Computed values

r²SCAN run on bulk ZnTe (F-43m) in which 3.12% of the zinc sites are occupied by aluminum (impurity density 5.6×10²⁰ cm⁻³), periodic array of neutral dopants, at the undoped r2SCAN+rVV10 lattice, no spin-orbit coupling (remark: the same calculation in HSE06 missed its lab check; the sampled k-points may miss some valleys) finished: EF − EV = 2.416 eV, energy upshift ΔE of the fundamental absorption edge = 0.610 eV, electron effective mass from the plasma frequency = 0.257 mₑ, bare plasma frequency ωp = 1.73 eV
LAK on r2SCAN geometries run on R3m-structured InGaZnO4 with 4.9×10²⁰ W atoms per cubic centimeter in place of 4% of its In atoms, crystal with Ga and Zn in separate layers, periodic array of neutral dopants, at the undoped r2SCAN lattice, site symmetry 3m, no spin-orbit coupling (remark: the same calculation in HSE06 missed its lab check; the band is ill-defined, so it's taken as rigid; dopant states pin the Fermi level, so the carrier count is an estimate) finished: EF − EV = 2.570 eV, energy upshift ΔE of the fundamental absorption edge = 0.595 eV
r²SCAN run on MgZnO2 (Pmc21) with Sb on 3.12% of the Zn sites (6.6×10²⁰ cm⁻³), ordered alloy, periodic array of neutral dopants, at the undoped r2SCAN lattice, site symmetry m, no spin-orbit coupling (remark: the same calculation in HSE06 missed its lab check; another form is close in energy, and other methods may prefer it) finished: EF − EV = 3.480 eV, energy upshift ΔE of the fundamental absorption edge = 0.829 eV, electron effective mass from the plasma frequency = 0.489 mₑ, bare plasma frequency ωp = 1.37 eV
TASK on r2SCAN geometries run on anatase-phase TiO2 (space group I41/amd) with 1.56% of the Ti atoms replaced by Ta (4.6×10²⁰ cm⁻³), periodic array of neutral dopants, at the undoped r2SCAN lattice, no spin-orbit coupling (remark: the same calculation in HSE06 missed its lab check) finished: EF − EV = 3.237 eV, electron effective mass from the plasma frequency = 0.814 mₑ, bare plasma frequency ωp = 0.880 eV
LAK on r2SCAN geometries run on InN (P63mc) at a doping level of 2.0×10²¹ cm⁻³ (6.25% substitution of N by Te), periodic array of neutral dopants, at the undoped r2SCAN lattice, no spin-orbit coupling (remark: the same calculation in HSE06 missed its lab check) finished: EF − EV = 2.020 eV, energy upshift ΔE of the fundamental absorption edge = 1.931 eV, electron effective mass from the plasma frequency = 0.573 mₑ, bare plasma frequency ωp = 2.20 eV
r²SCAN run on anatase TiO2 (I41/amd) with F on 0.781% of the O sites (4.6×10²⁰ cm⁻³), periodic array of neutral dopants, at the undoped r2SCAN lattice, no spin-orbit coupling (remark: the same calculation in HSE06 missed its lab check) finished: EF − EV = 2.795 eV, electron effective mass from the plasma frequency = 0.791 mₑ, bare plasma frequency ωp = 0.893 eV
HSE06 on r2SCAN geometries run on Zn2SnO4 (P4122) with Si on 6.25% of the Zn sites (1.5×10²¹ cm⁻³), periodic array of neutral dopants, site beside 4 O, at the undoped r2SCAN lattice, site symmetry 2, no spin-orbit coupling (remark: this method missed its lab check; another form is close in energy, and other methods may prefer it) finished: EF − EV = 4.832 eV, energy upshift ΔE of the fundamental absorption edge = 1.607 eV, electron effective mass from the plasma frequency = 0.564 mₑ, bare plasma frequency ωp = 2.75 eV
TASK on r2SCAN geometries run on bulk CdTe (F-43m) in which 6.25% of the cadmium sites are occupied by aluminum (impurity density 9.0×10²⁰ cm⁻³), periodic array of neutral dopants, at the undoped r2SCAN+rVV10 lattice, no spin-orbit coupling (remark: the same calculation in HSE06 missed its lab check; the sampled k-points may miss some valleys) finished: EF − EV = 2.949 eV, energy upshift ΔE of the fundamental absorption edge = 1.089 eV, electron effective mass from the plasma frequency = 0.428 mₑ, bare plasma frequency ωp = 1.71 eV
r²SCAN run on In2O3:P (Ia-3, 6.25% of In sites, [P] = 1.9×10²¹ cm⁻³), periodic array of neutral dopants, site beside 6 O, at the undoped r2SCAN lattice, site symmetry 2, no spin-orbit coupling (remark: the same calculation in HSE06 missed its lab check; the host is distorted throughout the cell; the Fermi level is uncertain) finished: EF − EV = 3.797 eV, energy upshift ΔE of the fundamental absorption edge = 2.175 eV
LAK on r2SCAN geometries run on cubic SrTiO3 (Pm-3m) with Ta on 12.5% of the Ti sites (2.1×10²¹ cm⁻³), periodic array of neutral dopants, at the undoped r2SCAN lattice, no spin-orbit coupling (remark: the same calculation in HSE06 missed its lab check; forms that distort the whole host were lower) finished: EF − EV = 2.982 eV, electron effective mass from the plasma frequency = 0.786 mₑ, bare plasma frequency ωp = 1.92 eV
r²SCAN run on P-doped β-Ga2O3 (C2/m, 1.67% of Ga sites substituted, 6.3×10²⁰ cm⁻³), periodic array of neutral dopants, site beside 4 O, at the undoped r2SCAN lattice, site symmetry m, no spin-orbit coupling (remark: the same calculation in HSE06 missed its lab check) finished: EF − EV = 4.120 eV, energy upshift ΔE of the fundamental absorption edge = 1.165 eV, electron effective mass from the plasma frequency = 0.460 mₑ, bare plasma frequency ωp = 1.95 eV